Relaxed structures from a DFT study of SiH2Cl adsorbed on Si-terminated C54-TiSi2(111) precovered with 3.9 (Cp) per nm²

They can include metastable forms and reference structures, such as a clean host or a free molecule. Learned potentials proposed many of the starting structures, and made any amorphous part.

A slab (C35ClH37Si65Ti32), relaxed in rev-vdW-DF2 with the first 40 atoms held:
170
Lattice="13.9682 0 0 -5.9337 13.0041 0 0 0 25" pbc="T T F"
Si 10.981 0.555 6
Si 1.509 2.181 6
Si 6.006 3.806 6
Si 10.502 5.432 6
Si 1.03 7.057 6
Si 5.526 8.683 6
Si -3.946 10.308 6
Si 0.551 11.934 6
Si 8.08 1.548 6.934
Si -1.392 3.174 6.934
Si 3.104 4.799 6.934
Si 7.601 6.425 6.934
Si -1.871 8.05 6.934
Si 2.625 9.676 6.934
Si 7.122 11.301 6.934
Si -2.35 12.927 6.934
Ti 13.449 0.798 7.256
Ti 3.977 2.423 7.256
Ti 8.473 4.049 7.256
Ti -0.999 5.674 7.256
Ti 3.498 7.3 7.256
Ti 7.994 8.925 7.256
Ti -1.478 10.551 7.256
Ti 3.019 12.176 7.256
Ti 6.051 0.165 8.19
Ti 10.548 1.791 8.19
Ti 1.076 3.416 8.19
Ti 5.572 5.042 8.19
Ti 10.068 6.667 8.19
Ti 0.597 8.293 8.19
Ti 5.093 9.918 8.19
Ti -4.379 11.544 8.19
Si 1.948 1.04 8.512
Si 6.445 2.666 8.512
Si 10.941 4.291 8.512
Si 1.469 5.917 8.512
Si 5.965 7.542 8.512
Si -3.506 9.168 8.512
Si 0.99 10.793 8.512
Si 5.486 12.419 8.512
Si 8.48 0.479 9.447
Si 12.985 2.075 9.438
Si 3.511 3.722 9.443
Si -1.443 6.948 9.445
Si 3.027 8.6 9.449
Si 7.51 10.212 9.449
Si -1.933 11.834 9.437
Si 8.002 5.348 9.455
Si 4.331 1.293 9.719
Si -0.628 4.536 9.724
Si 3.868 6.174 9.714
Si -1.114 9.402 9.723
Si 3.386 11.062 9.745
Si 7.884 12.662 9.718
Si 8.845 2.934 9.759
Si 8.361 7.807 9.765
Si 0.492 12.056 10.534
Si 10.903 0.633 10.566
Si 1.472 2.319 10.568
Si 5.938 3.929 10.55
Si 10.487 5.543 10.564
Si 0.935 7.171 10.593
Si 5.474 8.794 10.576
Si -3.995 10.425 10.551
Ti 11.321 3.104 11.137
Ti -3.114 8.025 11.12
Ti -3.616 12.898 11.089
Ti 6.811 1.524 11.176
Ti 1.841 4.793 11.161
Ti 6.352 6.402 11.196
Ti 1.352 9.661 11.152
Ti 5.863 11.28 11.186
Ti 13.371 0.84 11.9
Ti -1.04 5.753 11.923
Ti 3.367 7.352 11.871
Ti -1.565 10.629 11.9
Ti 3.911 2.506 11.956
Ti 8.433 4.104 12.035
Ti 2.956 12.208 12.021
Ti 7.918 8.968 12.054
Si 4.762 0.125 12.155
Si 9.281 1.722 12.19
Si -0.181 3.366 12.177
Si 4.312 5.017 12.195
Si 8.873 6.612 12.187
Si -0.636 8.246 12.236
Si 3.848 9.828 12.184
Si 8.353 11.49 12.182
Si 1.553 1.757 12.927
Si 10.668 5.011 12.927
Si -3.819 9.914 12.912
Si 6.091 3.486 12.972
Si 5.542 8.268 13.034
Si 0.591 11.639 12.951
Si 11.12 0.398 13.099
Si 1.181 6.764 13.151
H 4.324 2.502 13.839
H -1.721 11.025 13.977
H -1.194 6.02 14.053
H 7.929 5.285 14.408
C -2.088 5.427 14.431
C -2.621 10.461 14.39
H 8.515 0.184 14.483
H 7.002 10.436 14.532
Si 3.126 1.807 14.578
H 4.206 11.056 14.65
C 2.283 12.146 14.572
H -0.332 1.41 14.654
C 7.729 4.261 14.715
C 3.124 11.029 14.72
H 1.106 5.051 14.841
C 7.007 9.378 14.788
H -0.985 3.491 14.884
H -1.539 8.545 14.946
C 0.918 11.723 14.945
H -3.982 12.204 14.919
C 6.374 3.728 14.963
H 3.643 5.886 14.961
C 1.381 6.104 15.035
C 5.794 8.568 15.026
H 3.751 0.578 15.141
C 11.475 0.827 15.083
H 11.033 1.835 15.076
H 10.52 7.136 15.069
C 12.948 0.763 15.195
C 8.645 3.326 15.181
H 9.726 3.439 15.16
C -1.676 4.254 15.233
H 5.54 4.384 15.235
C 8.104 8.62 15.191
H 9.135 8.959 15.212
C 2.343 9.931 15.189
C 11.007 6.207 15.348
H 4.858 9.033 15.346
C -2.193 9.351 15.271
C -3.455 11.322 15.272
H 0.179 12.422 15.347
H 2.703 8.919 15.355
C 1.041 10.35 15.374
C 2.78 6.269 15.504
C 6.577 2.479 15.668
C 6.262 7.35 15.66
C 7.638 7.382 15.734
H 0.218 9.738 15.733
C 7.932 2.245 15.783
H 5.617 6.541 15.996
H 5.778 1.851 16.058
H 8.274 6.597 16.136
C 0.568 6.745 16.095
H -0.52 6.768 16.121
C 7.352 12.813 16.118
C 5.065 12.904 16.12
Cl 2.797 3.042 16.23
H 8.39 1.392 16.279
H -5.608 12.521 16.399
H 4.027 12.747 16.394
C 11.712 4.334 16.468
C 10.907 5.533 16.534
C -2.714 9.545 16.517
C -3.503 10.758 16.515
C 2.776 6.949 16.687
C 6.143 12.284 16.698
C 1.403 7.243 17.053
H 11.831 3.608 17.272
H 3.651 7.236 17.271
H 10.301 5.833 17.389
H -2.582 8.882 17.373
H -4.072 11.129 17.367
H 6.101 11.532 17.485
H 1.098 7.777 17.953

A slab (C35ClH37Si65Ti32), relaxed in rev-vdW-DF2 with the first 40 atoms held:
170
Lattice="13.9682 0 0 -5.9337 13.0041 0 0 0 25" pbc="T T F"
Si 10.981 0.555 6
Si 1.509 2.181 6
Si 6.006 3.806 6
Si 10.502 5.432 6
Si 1.03 7.057 6
Si 5.526 8.683 6
Si -3.946 10.308 6
Si 0.551 11.934 6
Si 8.08 1.548 6.934
Si -1.392 3.174 6.934
Si 3.104 4.799 6.934
Si 7.601 6.425 6.934
Si -1.871 8.05 6.934
Si 2.625 9.676 6.934
Si 7.122 11.301 6.934
Si -2.35 12.927 6.934
Ti 13.449 0.798 7.256
Ti 3.977 2.423 7.256
Ti 8.473 4.049 7.256
Ti -0.999 5.674 7.256
Ti 3.498 7.3 7.256
Ti 7.994 8.925 7.256
Ti -1.478 10.551 7.256
Ti 3.019 12.176 7.256
Ti 6.051 0.165 8.19
Ti 10.548 1.791 8.19
Ti 1.076 3.416 8.19
Ti 5.572 5.042 8.19
Ti 10.068 6.667 8.19
Ti 0.597 8.293 8.19
Ti 5.093 9.918 8.19
Ti -4.379 11.544 8.19
Si 1.948 1.04 8.512
Si 6.445 2.666 8.512
Si 10.941 4.291 8.512
Si 1.469 5.917 8.512
Si 5.965 7.542 8.512
Si -3.506 9.168 8.512
Si 0.99 10.793 8.512
Si 5.486 12.419 8.512
Si 8.014 5.354 9.446
Si -1.458 6.95 9.447
Si 3.023 8.598 9.445
Si 7.506 10.226 9.445
Si -1.937 11.84 9.438
Si 8.483 0.46 9.451
Si 12.989 2.088 9.457
Si 3.522 3.711 9.452
Si 4.346 1.296 9.748
Si 8.841 2.906 9.701
Si -0.625 4.551 9.735
Si 3.869 6.166 9.711
Si -1.116 9.402 9.724
Si 3.382 11.059 9.737
Si 8.359 7.812 9.76
Si 7.886 12.683 9.753
Si -4.003 10.41 10.542
Si 0.474 12.055 10.541
Si 10.934 0.678 10.563
Si 1.507 2.325 10.571
Si 5.928 3.916 10.564
Si 10.436 5.533 10.551
Si 0.938 7.167 10.589
Si 5.483 8.797 10.57
Ti -3.124 8 11.148
Ti -3.615 12.882 11.108
Ti 6.818 1.531 11.185
Ti 11.322 3.157 11.17
Ti 1.87 4.804 11.179
Ti 6.359 6.393 11.177
Ti 1.357 9.654 11.166
Ti 5.856 11.289 11.178
Ti 8.423 4.117 11.832
Ti -1.063 5.734 11.948
Ti 3.372 7.357 11.856
Ti -1.559 10.623 11.901
Ti 13.36 0.855 12.012
Ti 3.978 2.532 11.997
Ti 7.913 8.973 12.049
Ti 2.931 12.206 12.001
Si 4.743 0.131 12.209
Si 9.295 1.74 12.175
Si -0.145 3.391 12.172
Si 4.348 5.033 12.219
Si 8.794 6.598 12.21
Si -0.644 8.229 12.231
Si 3.857 9.825 12.171
Si 8.346 11.495 12.196
Si 1.597 1.766 12.904
Si -3.815 9.963 12.908
Si 11.056 0.244 13.02
Si 10.555 5.148 13.017
Si 5.544 8.246 13.004
Si 0.579 11.645 12.964
Si 6.194 3.6 13.063
Si 1.202 6.873 13.151
H 4.303 2.656 13.961
H -1.603 10.73 14.031
H 12.831 2.149 14.308
C -2.559 10.256 14.425
H -0.952 6.047 14.505
H 7.147 10.25 14.492
H 8.533 0.188 14.594
Si 3.097 1.916 14.623
C 12.666 1.136 14.672
C 7.113 9.181 14.687
H 4.174 10.998 14.66
C 2.288 12.155 14.666
H 3.721 5.914 14.823
H -1.753 8.162 14.773
C 3.096 11.015 14.773
H 8.482 2.32 14.877
H 1.155 5.265 14.9
C 11.335 0.616 15.045
C 6.689 3.704 15.01
H 7.211 4.672 14.96
C -1.635 5.349 14.994
C 10.87 5.497 14.978
C 8.193 8.347 14.983
C 5.875 8.43 14.989
H 9.242 8.626 14.965
C 0.905 11.739 14.965
H 0.727 0.396 15.119
C 1.496 6.305 15.064
H 10.449 6.509 15.052
C 13.621 0.274 15.211
C -2.287 9.014 15.185
C 2.287 9.911 15.171
H -3.624 12.12 15.155
H 3.696 0.716 15.264
H 10.51 1.306 15.251
H 2.64 8.892 15.296
C 0.985 10.345 15.337
C 7.544 2.55 15.379
C 2.932 6.338 15.443
H 4.978 8.926 15.371
C -3.267 11.126 15.396
H 0.16 12.436 15.361
C 7.693 7.114 15.504
C 6.318 7.163 15.533
H 0.137 9.731 15.634
C -1.308 4.253 15.76
H 8.31 6.284 15.841
H -0.309 3.858 15.934
C 10.376 4.448 15.867
H 5.66 6.372 15.88
C 5.663 12.491 15.909
C 5.578 3.653 15.983
H 4.758 4.365 16.032
C 7.027 12.273 15.972
H 9.334 4.28 16.13
Cl 2.297 3.038 16.201
C 0.816 6.961 16.209
C 11.45 3.712 16.313
H -0.257 7.095 16.306
C 6.968 1.883 16.421
C -2.796 9.146 16.447
H 4.902 11.923 16.439
H 7.524 11.473 16.518
C -3.413 10.448 16.574
C 3.062 6.934 16.664
C 5.747 2.567 16.795
H 7.358 0.988 16.905
H 11.402 2.855 16.985
C 1.748 7.319 17.137
H 3.99 7.101 17.21
H -2.767 8.386 17.229
H -3.925 10.816 17.462
H 5.072 2.257 17.593
H 1.546 7.823 18.082

A slab (C35ClH37Si65Ti32), relaxed in rev-vdW-DF2 with the first 40 atoms held:
170
Lattice="13.9682 0 0 -5.9337 13.0041 0 0 0 25" pbc="T T F"
Si 10.981 0.555 6
Si 1.509 2.181 6
Si 6.006 3.806 6
Si 10.502 5.432 6
Si 1.03 7.057 6
Si 5.526 8.683 6
Si -3.946 10.308 6
Si 0.551 11.934 6
Si 8.08 1.548 6.934
Si -1.392 3.174 6.934
Si 3.104 4.799 6.934
Si 7.601 6.425 6.934
Si -1.871 8.05 6.934
Si 2.625 9.676 6.934
Si 7.122 11.301 6.934
Si -2.35 12.927 6.934
Ti 13.449 0.798 7.256
Ti 3.977 2.423 7.256
Ti 8.473 4.049 7.256
Ti -0.999 5.674 7.256
Ti 3.498 7.3 7.256
Ti 7.994 8.925 7.256
Ti -1.478 10.551 7.256
Ti 3.019 12.176 7.256
Ti 6.051 0.165 8.19
Ti 10.548 1.791 8.19
Ti 1.076 3.416 8.19
Ti 5.572 5.042 8.19
Ti 10.068 6.667 8.19
Ti 0.597 8.293 8.19
Ti 5.093 9.918 8.19
Ti -4.379 11.544 8.19
Si 1.948 1.04 8.512
Si 6.445 2.666 8.512
Si 10.941 4.291 8.512
Si 1.469 5.917 8.512
Si 5.965 7.542 8.512
Si -3.506 9.168 8.512
Si 0.99 10.793 8.512
Si 5.486 12.419 8.512
Si 8.48 0.479 9.447
Si 12.985 2.075 9.439
Si 3.511 3.722 9.443
Si -1.443 6.948 9.445
Si 3.027 8.6 9.449
Si 7.51 10.213 9.449
Si -1.933 11.834 9.437
Si 8.002 5.348 9.454
Si 4.331 1.293 9.719
Si -0.628 4.535 9.724
Si 3.868 6.173 9.714
Si -1.114 9.402 9.723
Si 3.385 11.062 9.745
Si 7.885 12.663 9.719
Si 8.845 2.934 9.759
Si 8.361 7.808 9.765
Si 0.491 12.055 10.534
Si 10.904 0.634 10.566
Si 1.473 2.318 10.569
Si 5.939 3.929 10.551
Si 10.487 5.543 10.563
Si 0.935 7.171 10.593
Si 5.474 8.794 10.576
Si -3.995 10.425 10.551
Ti 11.321 3.105 11.138
Ti -3.113 8.024 11.12
Ti -3.616 12.898 11.09
Ti 6.812 1.524 11.176
Ti 1.842 4.793 11.161
Ti 6.352 6.403 11.194
Ti 1.352 9.661 11.151
Ti 5.863 11.28 11.186
Ti 13.371 0.839 11.902
Ti -1.04 5.753 11.923
Ti 3.367 7.351 11.871
Ti -1.565 10.628 11.899
Ti 3.91 2.505 11.956
Ti 8.433 4.104 12.035
Ti 2.956 12.207 12.021
Ti 7.918 8.968 12.054
Si 4.763 0.124 12.155
Si 9.28 1.721 12.19
Si -0.18 3.366 12.178
Si 4.314 5.016 12.195
Si 8.872 6.612 12.187
Si -0.635 8.245 12.236
Si 3.848 9.826 12.183
Si 8.353 11.49 12.182
Si 1.554 1.755 12.929
Si 10.668 5.014 12.926
Si -3.818 9.913 12.911
Si 6.092 3.48 12.971
Si 5.542 8.264 13.033
Si 0.592 11.637 12.951
Si 11.117 0.397 13.099
Si 1.182 6.762 13.151
H 4.324 2.502 13.839
H -1.714 11.018 13.974
H -1.194 6.019 14.054
H 7.907 5.296 14.408
C -2.089 5.427 14.432
C -2.617 10.458 14.387
H 8.518 0.175 14.483
H 6.988 10.437 14.529
H -0.345 1.419 14.648
Si 3.127 1.806 14.58
H 4.206 11.046 14.648
C 2.285 12.138 14.572
C 7.722 4.268 14.711
C 3.124 11.02 14.718
H 1.109 5.047 14.84
C 6.999 9.379 14.786
H -0.988 3.49 14.886
H -1.541 8.54 14.948
C 0.919 11.716 14.945
H -3.971 12.207 14.912
C 6.375 3.716 14.962
H 3.647 5.882 14.958
C 1.385 6.101 15.035
C 5.791 8.561 15.025
H 3.757 0.579 15.142
C 11.467 0.824 15.086
H 11.019 1.828 15.085
H 9.732 3.469 15.144
H 10.521 7.138 15.07
C 12.942 0.763 15.187
C 8.653 3.343 15.167
C -1.677 4.255 15.235
H 5.534 4.359 15.243
C 8.101 8.628 15.188
H 9.13 8.974 15.21
C 2.342 9.922 15.187
H 4.853 9.02 15.347
C -2.193 9.348 15.271
C -3.447 11.324 15.267
H 0.181 12.416 15.349
C 11.008 6.209 15.35
H 2.701 8.91 15.352
C 1.04 10.343 15.373
C 2.784 6.264 15.502
C 6.599 2.466 15.66
C 6.268 7.346 15.658
C 7.643 7.387 15.731
H 0.217 9.731 15.732
C 7.958 2.249 15.767
H 5.809 1.824 16.049
H 5.629 6.532 15.993
H 8.286 6.607 16.133
C 0.574 6.739 16.097
H -0.514 6.764 16.123
C 7.355 12.804 16.098
C 5.068 12.889 16.117
Cl 2.801 3.04 16.233
H 8.43 1.399 16.255
H -5.603 12.51 16.367
H 4.033 12.727 16.398
C 11.712 4.336 16.471
C 10.909 5.536 16.536
C -2.714 9.547 16.517
C -3.498 10.763 16.512
C 2.782 6.941 16.687
C 6.153 12.267 16.682
C 1.41 7.235 17.055
H 11.832 3.611 17.275
H 3.658 7.226 17.27
H 10.305 5.838 17.392
H -2.584 8.886 17.374
H -4.065 11.139 17.363
H 6.119 11.505 17.46
H 1.106 7.767 17.956

A slab (C35ClH37Si65Ti32), relaxed in rev-vdW-DF2 with the first 40 atoms held:
170
Lattice="13.9682 0 0 -5.9337 13.0041 0 0 0 25" pbc="T T F"
Si 10.981 0.555 6
Si 1.509 2.181 6
Si 6.006 3.806 6
Si 10.502 5.432 6
Si 1.03 7.057 6
Si 5.526 8.683 6
Si -3.946 10.308 6
Si 0.551 11.934 6
Si 8.08 1.548 6.934
Si -1.392 3.174 6.934
Si 3.104 4.799 6.934
Si 7.601 6.425 6.934
Si -1.871 8.05 6.934
Si 2.625 9.676 6.934
Si 7.122 11.301 6.934
Si -2.35 12.927 6.934
Ti 13.449 0.798 7.256
Ti 3.977 2.423 7.256
Ti 8.473 4.049 7.256
Ti -0.999 5.674 7.256
Ti 3.498 7.3 7.256
Ti 7.994 8.925 7.256
Ti -1.478 10.551 7.256
Ti 3.019 12.176 7.256
Ti 6.051 0.165 8.19
Ti 10.548 1.791 8.19
Ti 1.076 3.416 8.19
Ti 5.572 5.042 8.19
Ti 10.068 6.667 8.19
Ti 0.597 8.293 8.19
Ti 5.093 9.918 8.19
Ti -4.379 11.544 8.19
Si 1.948 1.04 8.512
Si 6.445 2.666 8.512
Si 10.941 4.291 8.512
Si 1.469 5.917 8.512
Si 5.965 7.542 8.512
Si -3.506 9.168 8.512
Si 0.99 10.793 8.512
Si 5.486 12.419 8.512
Si -1.46 6.947 9.443
Si 7.512 10.223 9.437
Si -1.934 11.835 9.441
Si 8.489 0.459 9.453
Si 12.99 2.086 9.457
Si 3.537 3.698 9.464
Si 8.014 5.342 9.457
Si 3.017 8.59 9.45
Si 4.354 1.28 9.726
Si 8.851 2.914 9.736
Si -0.62 4.544 9.73
Si 3.867 6.156 9.718
Si -1.117 9.401 9.712
Si 3.379 11.057 9.734
Si 8.357 7.807 9.756
Si 7.879 12.679 9.752
Si -3.991 10.422 10.543
Si 0.469 12.047 10.542
Si 10.943 0.683 10.586
Si 1.441 2.322 10.552
Si 5.938 3.913 10.602
Si 10.429 5.527 10.579
Si 0.937 7.154 10.588
Si 5.478 8.786 10.556
Ti -3.132 8.007 11.122
Ti -3.603 12.907 11.145
Ti 6.83 1.51 11.175
Ti 11.335 3.16 11.161
Ti 1.88 4.785 11.187
Ti 6.355 6.4 11.158
Ti 1.35 9.649 11.164
Ti 5.86 11.264 11.168
Ti 3.945 2.515 11.876
Ti 8.386 4.092 11.913
Ti -1.116 5.753 11.889
Ti 3.356 7.325 11.871
Ti -1.537 10.619 11.891
Ti 13.395 0.872 12.022
Ti 7.917 8.954 12.048
Ti 2.951 12.198 12.006
Si 4.755 0.152 12.233
Si 9.356 1.725 12.227
Si -0.164 3.418 12.217
Si 8.837 6.569 12.222
Si -0.651 8.218 12.22
Si 3.836 9.805 12.161
Si 8.338 11.494 12.187
Si 4.372 4.984 12.279
Si 1.673 1.85 12.931
Si -3.807 10.006 12.903
Si 11.113 0.126 13.035
Si 5.532 8.264 12.979
Si 0.594 11.691 12.97
Si 1.133 6.837 13.145
Si 6.152 3.535 13.191
Si 10.641 5.229 13.154
H -1.387 10.396 13.898
C -2.447 10.279 14.312
H 13.061 1.871 14.369
H 7.49 9.955 14.489
H 8.721 0.079 14.634
H 11.189 2.703 14.621
C 7.256 8.903 14.633
C 12.889 0.838 14.681
H 4.159 10.792 14.675
C 2.374 12.083 14.696
H 9.24 7.948 14.785
H -2.323 8.053 14.787
C 3.087 10.886 14.802
H 8.177 1.857 14.87
H 5.461 1.957 14.921
H 3.21 3.736 14.905
H 0.771 5.257 14.859
C 8.161 7.859 14.859
H -2.791 12.43 14.92
H 0.966 0.034 14.99
H 9.234 4.437 14.987
C 10.299 4.708 15.046
C 1.19 6.265 15.047
C 5.907 8.399 14.963
C 0.961 11.781 14.982
C 11.565 0.289 15.061
Si 2.172 2.696 15.079
C 6.128 2.823 15.084
H 3.418 5.81 15.089
C 7.926 12.944 15.12
C -2.542 9.056 15.151
C 2.193 9.846 15.19
C -2.806 11.384 15.217
C 11.203 3.571 15.268
H 2.469 8.804 15.319
H 10.764 0.946 15.418
C 7.44 6.728 15.352
H 5.122 9.046 15.362
C 0.928 10.384 15.351
H 0.273 12.528 15.389
C 7.517 2.473 15.474
C 6.105 7.055 15.45
H 0.919 3.304 15.621
H 7.862 5.763 15.614
C 2.566 6.246 15.606
H 0.035 9.837 15.65
H 5.317 6.395 15.798
C 7.293 11.895 15.846
C 5.928 12.1 15.826
H -0.669 7.171 15.987
C 10.657 5.672 16.107
C 0.4 6.995 16.062
C 5.677 3.721 16.172
C 12.042 3.853 16.309
H 4.673 4.128 16.261
H 10.142 6.61 16.295
C -2.957 9.428 16.402
C -3.115 10.864 16.444
H 7.817 11.087 16.353
H 5.186 11.507 16.355
Cl 2.898 1.472 16.619
C 7.842 3.125 16.627
H -1.128 3.215 16.688
C -2.278 5.153 16.838
C 2.565 6.887 16.81
H 8.812 3.101 17.126
C 6.693 3.89 17.067
C 1.217 7.344 17.097
H -3.149 8.754 17.237
H -3.434 11.437 17.314
H 3.433 7.058 17.449
H -1.788 5.63 17.686
H 6.656 4.5 17.969
H 0.922 7.893 17.991
